Q: What does PBEsol ΔSCF on r²SCAN+rVV10 geometries give for a surface N atom (bonded to 3 H and Ga; donating 2 H bonds to N, donating an H bond to O; 0.1 Å below the adsorbate-free surface's top heavy atom) beside reacted hexafluoroacetylacetone (enol) (split into C5HF6O2 (with no bond to the surface) and H (on N)) on GaN(0001) with 75% NH2 and 25% NH3 on the top-layer Ga sites (coverage 0.95 per nm²) (remark: its lab check passed, but had no case like this; the slab has an unscreened polarization field; the slab's own field lowers the top's lines by roughly 0.2 eV against the substrate's; other products may be lower)?
A: The binding energy E_b of the nitrogen 1s level with respect to the vacuum level of the surface without adsorbates (calibrated to one measured line) is 403.14 eV and the E_B(N 1s) − E_B(substrate N 1s) is 1.99 eV.

Q: What does RPBE give for Ti substituted for Mo at the coincidence interface of tetragonal MoSi2(110) and the Si-terminated 3C-SiC(111) surface (one solute atom per 0.71 nm², matched at 4:9 surface cells, rotated by 0.1°, SiC strained by -2% and -2.3%) (remark: the same calculation in r2SCAN missed its lab check; an idealized interface, with no sites tried inside the SiC; includes a transfer of charge that parted faces wouldn't have)?
A: The solute-induced change in the work of separation per solute atom in the Rice-Wang model, solute on the SiC side after fracture (negative = embrittling) is 1.67 eV.

Task: estimate the PBEsol on HSE06 geometries result for a S–F defect pair (S_Si–F_i) in diamond cubic elemental silicon (charge 0, spin 1/2, about Cs symmetry, nucleus: Si with 4 Si at 2.36 to 2.37 Å, 5.88 Å from the atom with the most spin, mean of 3 alike) (remark: probably depends on the cell's size; sensitive to the k-mesh).
Answer: spin-up minus spin-down electron count in the atom's Voronoi cell 0.006 electrons

Q: What does PBE0-D3(BJ)//ωB97X-D3(BJ) give for the gas-phase protolysis Ta(CH3)3Cl2 + CH3CH2OH → Ta(CH3CH2O)(CH3)2Cl2 + CH4 (remark: the same calculation in ωB97M-V missed its lab check on transition metals' reaction enthalpies)?
A: The enthalpy change of the reaction at 298 K is -173.6 kJ mol⁻¹.

Q: What does r²SCAN+rVV10 give for the reaction W-O + H2 → W-H + H-O of one molecule with one W-O bond in non-crystalline WO3 (at one 1.7 Å bond picked for a low product, with the attacked W bonded to 4 O, and the leaving O to 1 W) (remark: a learned potential made the glass; its cells are open ones, with large voids)?
A: The zero-point correction ΔE_ZPE for the intact molecule adjacent to the bond before reaction (vs. isolated molecule and pristine glass) is 0.08 eV.

Q: What does HSE06 give for B on N's site next to a vacancy of N in h-BN [P63/mmc] (at the measured lattice, charge 0, spin 1/2, about Cs symmetry, nucleus: B with 1 N at 1.49 Å and 1 B at 1.63 Å, 1.63 Å from the atom with the most spin) (remark: in a test radical the isotropic part was over 25% off the all-electron value)?
A: The ¹¹B isotropic HFCC is 11.5 MHz and the ¹¹B anisotropic hyperfine constant b (A∥ = a + 2b) is 12.3 MHz.

Q: What does r²SCAN on r²SCAN+rVV10 geometries give for the reaction Si-N + HBr → Si-Br + H-N of one molecule with one Si-N bond in SiBCN glass (H atomic fraction 8%, model stoichiometry Si28B24N54C8H10) (lowest found in a search over such bonds) (remark: barely checked against measurements; the glass is a bond-switching model; this glass's gap and easiest reactions may be those of defects; probably about 0.2 eV too low, to judge by coupled cluster on molecules; the molecule may have easier ways to react; may be too high, as the bonds picked for it gave no value; the attacked bond doesn't fully break)?
A: The energy of the transition state with respect to the separated reactants (free molecule and glass) is 7.22 eV.

Q: What does PBE0-D3(BJ)//ωB97X-D3(BJ) give for the gas-phase reaction MoOCl4 + Si(CH3)(OSiH3)3 → Mo(OSi(OSiH3)3)(CH3)Cl4 (second reactant: a molecular model of a methyl; surface modeled: a low-k organosilicate) (remark: not checked against measurements; the new group bends back onto the metal, which a surface may not allow)?
A: The enthalpy change of the reaction at 298 K is 11.8 kJ mol⁻¹.

Q: What does r²SCAN on PBEsol geometries give for randomly distributed Ar_Rh substitutional defects in Rh (metallic rhodium) [Fm-3m, #225] (5.8 per 100 lattice sites)?
A: The density of states at the Fermi level is 1.3 states/(eV atom).

Task: estimate the HISS result for H_i at the SiO2/Al0.25Ga0.75N interface for both polarities of Al0.25Ga0.75N (1.5 Å into the amorphous SiO2 from interface 1, the metal face, (0001), of Al0.25Ga0.75N against SiO2, bonded to 1 N at charge +1, bonded to 1 Al at charge -1) (remark: one site in one model; a metastable level in HSE06; the H stays a proton, with its electrons on the stack's own atoms; the same calculation in HSE06 missed its lab check).
Answer: 0/-1 trap level above the Al0.25Ga0.75N valence band edge 1.89 eV

Task: estimate the RPBE//rev-vdW-DF2 result for the elementary step IrCl₃* → IrCl₂* + Cl* on O-covered Ir(111) with 9.7 preadsorbed O atoms per nm² (slab area 1.03 × 10⁻¹⁴ cm² per cell) (remark: the layer rearranges into a higher form than its reference, and a lower one may exist; the search may have missed a lower arrangement of the layer).
Answer: activation barrier relative to the adsorbed reactant 0.51 eV, E_a,app (from the gas-phase reactant) -0.34 eV and ΔE_a,app (covered − clean), with gas-phase reference states 2.28 eV

Task: estimate the HSE06 ΔSCF result for a Si atom (bonded to 3 N at 1.60 to 1.68 Å; 2.1 Å from the defect's centre; 6.6 Å into the amorphous Si3N4 from the interface) at an N vacancy (charge 0; spin moment 1 μB; 6.2 Å into the amorphous Si3N4 from the interface) in a stack of SiO2/Si3N4 (remark: atoms' shifts narrowly missed their lab check; one small model of the interface; the mean of any spin-split line; the frozen core made Si's shifts 12% too large in test molecules).
Answer: silicon 2p binding energy minus its average over the interior of the amorphous Si3N4 lacking the defect -0.11 eV

Q: What does r2SCAN give for a P–H defect pair (P_Si–H_i) in zircon-type ZrSiO4 (charge 0, Cs symmetry, atom: the defect's H, with 1 P as neighbours)?
A: The on-site IFC along the stiffest principal axis (rest of the lattice fixed) is 24.4 eV/Å², the second-largest eigenvalue of the single-atom Hessian (all other atoms frozen) is 8.10 eV/Å², the on-site IFC (softest axis, other atoms fixed) is 4.10 eV/Å² and the E_ZP(H) − E_ZP(D) in the harmonic approximation is 90 meV.

Q: What does r²SCAN molecular dynamics give for the recoil ejection of O from the surface of Cl-covered monoclinic HfO2(-111) with 2.3 terminal (on-top) and 6.9 bridging Cl per nm² (kick 50° from the outward normal at a random open azimuth to the O atom, which has 3 O-Hf bonds to the surface and lies 2.20 Å below the highest atom, 1.31 nm² cell at 0 K) (remark: not checked against measurements)?
A: The outward kinetic energy of escaped oxygen (estimated, 15.93 eV recoil) is 2.27 eV and the outward kinetic energy of escaped oxygen (estimated, 20.57 eV recoil) is 5.03 eV.

Q: What does ωB97M-V/SMD//B3LYP-D4 give for the second intermediate in the aqueous cleavage of the Si-O bond of Si(NH2)2(OH)-OSiH3 (a cluster model of silicon oxynitride) by water (helped by NH3) (3 further explicit waters, etchant at 1 mol/L, associative path; at this point: adduct)?
A: The Wiberg bond order (WBO) of the silicon–oxygen bond to the leaving group is 0.64, the IAO partial charge of the central Si is 1.81 e and the leaving O atom charge (IAO) is -1.03 e.

Task: estimate the LAK on r²SCAN geometries result for an In atom (bonded to 5 O; 3.24 Å from the defect) at interstitial H (charge -1; as H on metal; nearest metals Zn at 1.7 Å, In at 1.8 Å, Zn at 2.8 Å, Ga at 3.1 Å and In at 3.2 Å) in amorphous oxide with a metal composition of In:Ga:Zn = 3:1:1 (remark: such values missed their lab check, which had only other elements; a learned potential made the glass; usually not the lowest form at this charge).
Answer: ¹¹⁵In NQCC (C_Q) -211 MHz